DFT results

| formula | case | method | remark | result |
|---|---|---|---|---|
| low-density a-InGaZnO4 (ρ = 5.53 g/cm³) | O atom (bonded to 2 Ga and 1 Zn; 3.43 Å from the defect) at an O vacancy holding one H (charge +1; as H on metal; the missing O was bonded to 2 In and 1 Ga; nearest metals In at 2.0 Å, In at 2.2 Å, Ga at 2.9 Å, Ga at 3.1 Å and Zn at 3.2 Å) | LAK on r²SCAN geometries | such values missed their lab check; a learned potential made the glass | quadrupole coupling C_Q of ¹⁷O -4.74 MHz |
| amorphous oxide of In and Zn in the atomic ratio 1:1 | O atom (bonded to 1 In and 3 Zn; 3.10 Å from the defect) at an O vacancy holding one H (charge +1; as H on metal; the missing O was bonded to 1 In and 3 Zn; nearest metals Zn at 1.9 Å, Zn at 2.0 Å, Zn at 2.2 Å, In at 2.4 Å and Zn at 3.0 Å) | LAK on r²SCAN geometries | such values missed their lab check; a learned potential made the glass | quadrupole coupling C_Q of ¹⁷O 2.38 MHz |
| amorphous indium gallium zinc oxide with an atomic ratio of In:Ga:Zn = 1:4:1 | O atom (bonded to 3 Ga; 3.81 Å from the defect) at interstitial H (charge -1; as a hydroxyl; nearest metals Ga at 2.4 Å, Zn at 2.5 Å, Zn at 2.5 Å, Ga at 2.8 Å and In at 3.0 Å) | LAK on r²SCAN geometries | such values missed their lab check; a learned potential made the glass; it may ionize in a larger cell; metals trap two of the electrons, and in HSE06 such forms are almost never as stable as charge +1 | quadrupole coupling C_Q of ¹⁷O 5.25 MHz |
| amorphous In-Ga-Zn oxide (In:Ga:Zn = 5:1:6) | O atom (bonded to 1 In, 1 Ga and 1 Zn; 3.25 Å from the defect) at an O vacancy holding two H (charge 0; as two H on metals; the missing O was bonded to 3 In; nearest metals In at 2.0 Å, In at 2.4 Å, In at 2.5 Å, In at 2.6 Å and In at 3.1 Å) | HSE06 on r²SCAN geometries | such values missed their lab check; a learned potential made the glass; includes a lasting rearrangement of the glass | quadrupole coupling C_Q of ¹⁷O 3.27 MHz |
| amorphous In-Ga-Zn oxide (In:Ga:Zn = 2:2:1) | O atom (bonded to 3 Ga at 1.84 to 1.98 Å), defect-free, quenched sample 7 | DFT-r2SCAN | such values missed their lab check; a learned potential made the glass | quadrupole coupling C_Q of ¹⁷O 4.74 MHz; field-gradient asymmetry η 0.65 |
| amorphous indium gallium zinc oxide with an atomic ratio of In:Ga:Zn = 3:1:2 | O atom (of a hydroxyl; neighbours Zn at 1.99 Å (which has 4 O), In at 2.16 Å (6 O), Ga at 2.30 Å (5 O); H at 0.973 Å; 0.97 Å from the defect) at interstitial H (charge +1; as a hydroxyl; nearest metals Zn at 2.5 Å, In at 2.7 Å, Ga at 2.8 Å, Ga at 3.0 Å and In at 3.1 Å) | HSE06 on r²SCAN geometries | such values missed their lab check; a learned potential made the glass; the structure isn't a minimum in HSE06 | quadrupole coupling C_Q of ¹⁷O -5.99 MHz; field-gradient asymmetry η 0.58 |
| amorphous indium gallium zinc oxide with an atomic ratio of In:Ga:Zn = 4:2:3 | O atom (bonded to 3 In and 1 Ga; 2.76 Å from the defect) at an O vacancy holding one H (charge -1; as H on metal; the missing O was bonded to 3 In and 1 Zn; nearest metals In at 1.9 Å, In at 2.2 Å, In at 2.2 Å, In at 2.4 Å and Zn at 2.9 Å) | HSE06 on r²SCAN geometries | such values missed their lab check; a learned potential made the glass; it may ionize in a larger cell; metals trap two of the electrons, and in HSE06 such forms are almost never as stable as charge +1 | quadrupole coupling C_Q of ¹⁷O 2.15 MHz |
| amorphous indium gallium zinc oxide with an atomic ratio of In:Ga:Zn = 5:1:3 | O atom (bonded to 1 In and 3 Zn; 3.68 Å from the defect) at an O vacancy (charge +2; the missing O was bonded to 1 Ga and 2 Zn; nearest metals Zn at 2.4 Å, Ga at 2.5 Å, Zn at 2.7 Å, Zn at 3.0 Å and Zn at 3.4 Å) | LAK on r²SCAN geometries | such values missed their lab check; a learned potential made the glass; includes a lasting rearrangement of the glass | quadrupole coupling C_Q of ¹⁷O 3.83 MHz |